Within HSE06, PbC4O4 [No. 12] is found to have a calculated minimum direct band gap of 3.00 eV.
YCu2Si2 [I4/mmm] was studied in r2SCAN, where its hyperbolic bandwidth equals 0.00 eV, its chroma C* equals 4, its L* colour parameter equals 75, its CIELAB red–green component equals 4, its colour coordinate b* equals 0.00 and its lowest plasma energy ħω_p over all polarisations equals 5.07 eV.